Computed values

harmonic transition-state theory on RPBE//rev-vdW-DF2 predicts that the reaction Al(iPr-amd)Cl2* → AlCl2* + iPr-amd* on Al/Cu-terminated η2-CuAl(001) (axes b < c < a) (iPr-amd: N,N'-diisopropylacetamidinate) has a log10 of the reverse rate constant in s⁻¹ at 300 °C, per site at unit coverages of 8.0 and a log10 of the reactive sticking coefficient at 300 °C of -12.5.
LAK on r2SCAN geometries predicts that an H atom (neighbours In at 1.87 Å (which has 4 O), In at 2.04 Å (5 O); nearest O at 2.41 and 2.62 Å) at interstitial H (charge -1; as H on metal; nearest metals In at 1.9 Å, In at 2.0 Å, In at 2.8 Å, Zn at 3.0 Å and In at 3.2 Å) in amorphous In-Zn oxide (In:Zn = 5:1) (remark: such values missed their lab check, which had only other elements; a learned potential made the glass; usually not the lowest form at this charge; includes a lasting rearrangement of the glass) has an electric quadrupole coupling constant C_Q of the ²H nucleus of 0.058 MHz and an asymmetry η$_Q$ of the quadrupole coupling tensor of 0.10.
RPBE predicts that Al diffusion along the coincidence interface of Ru(0001) with Si-terminated 3C-SiC(111) (4:3 coincidence cell, rotation angle 30°, SiC strained by 1.4% and 1.4%) (remark: the same calculation in r2SCAN missed its lab check; an idealized interface; metastable, as the host can rebuild around the defect) has a diffusion barrier of the Al interstitial or interstitialcy along [2$\bar{1}$$\bar{1}$0] of 0.97 eV and a diffusion barrier of the Al interstitial or interstitialcy along [01$\bar{1}$0] of 0.97 eV.
rev-vdW-DF2 gives the band of the Hf-Cl stretch of Cl bonded to Hf (one mode per cell) at the reacting site before the step HfCl3* → HfCl2* + Cl* (earlier: HfCl4 dissociates at its bond to Cl) on adsorbate-free monoclinic HfO$_2$($\bar{1}$11) (cell covering 1.3 square nanometres) a bond length averaged over the stretching bonds of 2.319 Å.
LAK with a full core hole on r2SCAN geometries gives an O atom (neighbours Ga at 1.84 Å (which has 4 O), In at 2.08 Å (5 O), In at 2.27 Å (5 O)) in amorphous In-Ga oxide (In:Ga = 1:2) (defect-free, quenched sample 7, 1 eV broadening, energy scale calibrated to ZnO's measured peak) (remark: not checked against measurements; a learned potential made the glass) a X-ray absorption cross-section σ at O K-edge peak 1 of 3 of 0.71 Mb, an absolute height of the 2nd of 3 peaks in the oxygen K-edge absorption spectrum of 0.84 Mb and an O K-edge absorption cross section at the 3rd of 3 peaks of 0.63 Mb.
HSE06-D3(BJ)//r2SCAN+rVV10 with a CCSD(T) cluster correction predicts that the reaction O-H* + SiH3Me → O-SiH2Me* + H2 (first ligand exchange) on α-cristobalite SiO2(101) with 4.9 single silanols per nm² (1.63 nm² cell) (remark: r2SCAN+rVV10 missed its lab check on barriers) has an E$_{act}$ (adsorbed reactants → TS) of 1.81 eV, a transition-state energy relative to the separated reactants of 1.46 eV, a reverse barrier from the adsorbed products of 2.54 eV and an overall energy barrier including desorption (largest rise from any state to a subsequent one) of 1.81 eV.
HSE gives O-vacancy defect in amorphous SnO$_2$ (remark: a learned potential made the glass; not checked against measurements; the RPA puts such levels lower in energy; some of its traps are shallow in r2SCAN, and may ionise in a larger cell; at some sites another trap is over 1 eV lower) a σ[ε(+2/0)], site-to-site of 0.59 eV, a SD of the (+2/0) CTL over sites, with any downhill hop taken in both charge states of 0.54 eV and a site-to-site standard deviation of the ε(+2/0) charge-transition level, both charge states at the same site of 0.53 eV.
PBEsol on r2SCAN geometries predicts that Rh on Nb's site in Nb2N in P-31m (rich limits set by the pure elements or spontaneous vacancies, ignoring other compounds) (remark: not checked against measurements) has a solution energy of Rh under Nb-rich conditions, relative to bulk Rh of 2.19 eV and a solution energy of Rh under N-rich conditions, relative to bulk Rh of 0.58 eV.
rev-vdW-DF2 gives HCHO* → CH$_2$* + O* on Ir(111) precovered with 2.9 CH$_2$CHCH$_2$/nm² (1.03 nm² of surface per periodic cell) (remark: this method missed its lab check on clean surfaces' barriers) an E$_{TS}$ − E$_{IS}$, with the adsorbed reactant as initial state of 1.04 eV, an E$_a$,rev (from separately adsorbed products) of 1.29 eV and a TS energy shift, covered minus clean surface, gas-referenced of 0.09 eV.
r2SCAN-D4//ωB97X-D3(BJ) predicts that the gas-phase dissociative ionization e⁻ + Fe(CO)3(py) → Fe(CO)2(py)⁺ + CO + 2 e⁻ (py: pyridine) (remark: not checked against measurements) has a thermochemical onset at 0 K of 8.13 eV.
r2SCAN+rVV10 gives a surface Pd atom (bonded to 9 Pd, and to Ga of the adsorbate; level with the adsorbate-free surface's top heavy atom; one of 3 alike) beside reacted GaEt3 (split into C2H5Ga (on Pd) and 2 × C2H5 (on Pd)) on clean Pd(111) (adsorbate coverage of 0.95 per nm²) (remark: other products may be lower) a min. Pd-Pd bond distance of 2.72 Å, a d$_{max}$(Pd–Pd) of 2.82 Å and a Pd–Ga bond length to the adsorbate of 2.42 Å.
DD-PBE0 on HSE06 geometries predicts that In$_{\mathrm{Ga}}$–S$_{\mathrm{O}}$ in monoclinic gallium sesquioxide (charge +1, spin 1/2, on the O site with 3 Ga at a mean 1.91 Å and the Ga site with 6 O at a mean 2.00 Å, about C1 symmetry, nucleus: Ga with 5 O at 1.93 to 2.08 Å and 1 S at 2.34 Å, 2.34 Å from the atom with the most spin) (remark: this charge is never the stable one) has a nuclear quadrupole coupling constant (NQCC) of gallium-69 of -8.14 MHz and an integrated spin magnetization in the atom's Voronoi volume of 0.000 electrons.
r²SCAN gives a free-standing 0.57 nm thick (001) film of TaP in I41md (4 atomic layers, unlike faces with the top one Ta-terminated, with 9 O atoms/nm² adsorbed in an ordered layer on the top face, 300 K, current along the more conductive in-plane <100> axis) (remark: not checked against measurements) a ballistic Landauer conductance per unit width at μ − E$_F$ = -0.2 eV of 2.88 G₀/nm, a ballistic Landauer conductance per unit width at μ − E$_F$ = -0.1 eV of 3.50 G₀/nm, a ballistic Landauer conductance per unit width at μ − E$_F$ = +0.1 eV of 4.08 G₀/nm and a ballistic Landauer conductance per unit width at μ − E$_F$ = +0.2 eV of 4.15 G₀/nm.
harmonic transition-state theory on optB88-vdW//rev-vdW-DF2 gives SiH$_3$CH$_3$* → SiH$_2$CH$_3$* + H* on Si/Ti-terminated Ti$_5$Si$_3$(0001) (remark: the same calculation in rev-vdW-DF2 missed its lab check on barriers; the program warned about an electronic state; it probably has a faster way to split) a log10 of the forward rate constant in s⁻¹ at 200 °C of 8.9, a log10 of the forward rate constant in s⁻¹ at 300 °C of 9.7, a log10 of the forward rate constant in s⁻¹ at 400 °C of 10.2, a log10 of the reverse rate constant in s⁻¹ at 300 °C, per site at unit coverages of 0.6 and a log10 of the reactive sticking coefficient at 300 °C of 0.0.
DFT-LDA gives wurtzite GaN with 12.5% Mg and 12.5% Sn on the cation sublattice (cell relaxed to zero stress, single Ga$_{36}$Mg$_6$Sn$_6$N$_{48}$ SQS, all units switched together via the layered hexagonal phase) (remark: not checked against measurements) an energy barrier to polarisation reversal, ΔE$_b$ of 362.7 meV per formula unit, an energy of the polarization-reversed state with respect to the starting state, for a fixed dopant arrangement of -2.2 meV per formula unit and a spontaneous polarization P$_s$ (half the switched charge along c) of 129.8 μC/cm2.
HSE predicts that interstitial hydrogen near the interfaces of a ZrO$_2$/SiO$_2$ bilayer dielectric on Si(001) (depth 1.6 Å into a-ZrO$_2$ from the second SiO$_2$–ZrO$_2$ interface (interface 3), q = +1: 1 O neighbours, q = -1: 2 Zr neighbours) (remark: one site in one model; the glass itself may hold the carrier; its depth differs with its charge; this method missed its lab check; includes rebonding) has an offset ΔQ of the potential energy minima in the configuration coordinate diagram, +1/-1 of 8.7 amu^½ Å.
r²SCAN predicts that a Ga atom (bonded to 4 O; 3.93 Å from the defect) at an O vacancy holding one H (charge -1; as H on metal; the missing O was bonded to 4 Zn; nearest metals Zn at 1.6 Å, Zn at 1.7 Å, Zn at 1.7 Å, Zn at 2.2 Å and Zn at 3.5 Å) in amorphous Ga-Zn mixed oxide with a molar Ga-to-Zn ratio of 1:5 (remark: not checked against measurements; a learned potential made the glass; metals trap two of the electrons, and in HSE06 such forms are almost never as stable as charge +1; without the cell's charged background, about 0.2 eV higher per unit of positive charge; with the core hole its sign may differ) has an initial-state Ga 1s binding energy relative to the average for gallium in the defect-free film of 0.31 eV and a ΔE$_B$(Ga 1s, initial state) with respect to the same site in the defect-free cell of 0.21 eV.
r²SCAN predicts that an In atom (bonded to 5 O; to 6 O without the defect; 2.77 Å from the defect) at an O vacancy holding one H (charge +1; as H on metal; the missing O was bonded to 3 In and 1 Ga; nearest metals Ga at 1.8 Å, In at 2.2 Å, In at 2.3 Å, In at 2.8 Å and Ga at 3.4 Å) in amorphous In-Ga mixed oxide with a molar In-to-Ga ratio of 3:1 (remark: such values missed their lab check, which had only other elements; a learned potential made the glass) has a quadrupole coupling constant C_Q of ¹¹⁵In of -190 MHz and an asymmetry η$_Q$ of the quadrupole coupling tensor of 0.35.
r²SCAN predicts that an O atom (bonded to 1 In and 3 Zn; to 2 In and 2 Zn without the defect; 1.99 Å from the defect) at an O vacancy holding one H (charge -1; as H on metal; the missing O was bonded to 1 In and 2 Zn; nearest metals Zn at 1.7 Å, Zn at 1.9 Å, In at 2.1 Å, Zn at 3.3 Å and Zn at 3.5 Å) in amorphous In-Zn oxide (In:Zn = 1:1) (remark: such values missed their lab check; a learned potential made the glass; it may ionize in a larger cell; metals trap two of the electrons, and in HSE06 such forms are almost never as stable as charge +1) has a NQCC C_Q for ¹⁷O of 3.74 MHz and an asymmetry η$_Q$ of the quadrupole coupling tensor of 0.78.
LAK on r2SCAN geometries gives an O atom (bonded to 3 In and 1 Zn; 3.14 Å from the defect) at an O vacancy holding one H (charge -1; as H on metal; the missing O was bonded to 4 In; nearest metals In at 2.0 Å, In at 2.0 Å, In at 2.5 Å, In at 2.5 Å and Zn at 3.4 Å) in amorphous InGaZnO_x (In/Ga/Zn molar ratio 10/1/1) (remark: such values missed their lab check; a learned potential made the glass; it may ionize in a larger cell; metals trap two of the electrons, and in HSE06 such forms are almost never as stable as charge +1) a NQCC C_Q for ¹⁷O of 1.93 MHz.
r²SCAN gives Sn migration by the interstitial mechanism in HfN in Fm-3m a net Bader charge of the Sn atom in the transition state of -0.17 e, a m_Sn at the TS of 0 μ_B, a relaxation volume at the saddle point of 38.4 Å³, a shortest Sn-N interatomic distance at the saddle point of 2.08 Å and a shortest Sn-Hf interatomic distance at the saddle point of 2.40 Å.
r²SCAN gives an O atom (bonded to 1 In and 3 Zn; 3.48 Å from the defect) at an O vacancy (charge 0; the missing O was bonded to 1 In and 2 Zn; nearest metals Zn at 1.7 Å, In at 1.8 Å, Zn at 2.4 Å, In at 3.5 Å and In at 3.5 Å) in amorphous In-Zn oxide (In:Zn = 2:1) (remark: not checked against measurements; a learned potential made the glass; includes a lasting rearrangement of the glass; with the core hole its sign may differ) an initial-state O 1s binding energy relative to the average for oxygen in the defect-free film of 0.16 eV and a ΔE$_B$(O 1s, initial state) with respect to the same site in the defect-free cell of -0.35 eV.
HSE06 on r2SCAN geometries gives an In atom (bonded to 5 O; to 6 O without the defect; 2.25 Å from the defect) at an O vacancy with one H 2.9 Å away (charge -1; as H on metal; the missing O was bonded to 1 In and 2 Ga; the metals nearest to the vacant site are Ga at 1.4 Å, Ga at 1.6 Å, In at 2.2 Å, Ga at 2.8 Å and Ga at 3.5 Å) in amorphous InGaZnO_x (In/Ga/Zn molar ratio 2/3/1) (remark: such values missed their lab check, which had only other elements; a learned potential made the glass; metals trap two of the electrons, and in HSE06 such forms are almost never as stable as charge +1) a quadrupole coupling constant C_Q of ¹¹⁵In of 324 MHz.
r2SCAN with HSE06 band edges predicts that Bi$_{\mathrm{Y}}$ in YAl$_3$N$_4$ in #8 (ordered alloy) (remark: spin-orbit coupling matters here, and is left out; a charge may not be stable; the host's gap may be too narrow) has a transition level ε(0/1−) measured from the VBM of 3.69 eV and a transition level ε(0/1−) measured down from the CBM of 0.02 eV.
LAK on r2SCAN geometries gives an O atom (bonded to 4 Ga; 3.94 Å from the defect) at an O vacancy holding one H (charge +1; as H on metal; the missing O was bonded to 2 Ga and 1 Zn; nearest metals Ga at 1.7 Å, Ga at 2.2 Å, Zn at 2.7 Å, Ga at 2.9 Å and Ga at 3.5 Å) in amorphous InGaZnO_x (In/Ga/Zn molar ratio 1/4/1) (remark: such values missed their lab check; a learned potential made the glass) a NQCC C_Q for ¹⁷O of 1.65 MHz.
HSE predicts that Sn substituting for Ga, with H added, near the a-HfO$_2$/a-InGaZnO$_4$ interface (depth in a-InGaZnO$_4$ = 1.2 Å, relative to interface 1) (remark: one site in one model; one charge is only metastable; includes a wider rearrangement of the stack; an unsure charge correction; this method missed its lab check) has a thermodynamic transition level ε(+2/+1) relative to the valence band maximum of amorphous InGaZnO$_4$ of 4.37 eV.
PBEsol ΔSCF on r2SCAN+rVV10 geometries gives a W atom (in F5W; bonded to 5 F, and to O of the surface) of the adsorbed product of the step O-H* + WF6 → O-WF5* + HF on amorphous Al2O3 with 7.2 OH per nm² (coverage 0.90 per nm²) (remark: not checked against measurements; one small patch, and a learned potential made the glass; the surface is metastable, as it has a lower form; the product may have lower forms; less sure, as electrons probably drifted into a level that the hole pulls down; less sure for a transition metal in a compound) a ΔBE(W 4f7/2) vs. gas-phase WF$_6$ (reference W bonded to 6 F) of -3.13 eV.
ωB97M-V//ωB97X-D3(BJ) predicts that gas-phase dissociative attachment (e + SeCl(NiPr$_2$) → NiPr$_2$ + SeCl⁻) (remark: not checked against measurements) has a thermochemical onset at 0 K of -0.10 eV.
DD-PBE0 + transition-state theory with r2SCAN prefactors gives interstitial H in a non-crystalline In-Ga-Zn mixed oxide (In:Ga:Zn = 2:1:2 by moles of metal) (number of atoms: 161, sample index: 6) (remark: a learned potential made the glass; the activation energy is too high, to judge by measurements) a diffusion activation energy of the defect (charge state +1, 100–400 °C) of 1.17 eV and a log10 of the diffusion pre-exponential factor D$_0$ in cm²/s, charge state +1, 100 to 400 °C of -1.7.
TASK predicts that O vacancy near the amorphous La$_2$O$_3$/amorphous HfO$_2$ interface (3.2 Å deep in the a-HfO$_2$ layer measured from interface 2, bonded to 3 Hf) (remark: one site in one model; a metastable level in HSE06; not converged with the cell's size; a lower structure may be missing; the same calculation in HSE06 missed its lab check) has a thermodynamic transition level ε(+2/+1) relative to the valence band maximum of amorphous La$_2$O$_3$ of 3.02 eV.
HSE06 on r2SCAN geometries gives a Ga atom (bonded to 4 O at 1.82 to 1.94 Å) in amorphous Ga-Zn oxide (Ga:Zn = 5:1) (defect-free, quenched sample 6) (remark: such values missed their lab check; a learned potential made the glass) a C_Q (e²qQ/h) of ⁷¹Ga of -24.7 MHz.
HSE06 + one-dimensional multiphonon theory gives As$_{\mathrm{Si}}$–V$_{\mathrm{Si}}$ in 4H-carborundum (Si(k) and Si(k) sites, total magnetization 2 μ_B (q = -1) and 1 μ_B (q = -2)) (remark: the spin is unsure; from an extrapolated curve; such values missed their lab check badly, and real capture can be far faster) a direct NMP electron capture cross section, 300 K, charge state -1 of 1.5e-20 cm², a direct NMP electron capture cross section, 150 K, charge state -1 of 3.5e-21 cm², a direct NMP electron capture cross section, 450 K, charge state -1 of 3.5e-20 cm², a direct multiphonon rate coefficient for electron capture at T = 300 K into the defect with initial charge q = -1 of 2.9e-13 cm³/s and an E$_a$ of the electron capture cross section around 300 K, defect initially in charge state -1 of 0.05 eV.